First-principles data

With r²SCAN, we obtain for Ni2In-type MnFeGe [P63/mmc] (+1% uniaxial strain along [1-100]) (remark: doubtful: the cells may differ in a second way, such as a distortion that only some of them made, so their differences needn't come from the stated change) a min. Mn–1NN distance of 2.598 angstrom. Calculations on Ti<sub>2</sub>Ag<sub>2</sub>CoCuAl<sub>2</sub> [P-4m2] with r²SCAN (remark: doubtful) yield a lowest zone-centre optic mode frequency (negative when imaginary) of 53.89 cm^-1.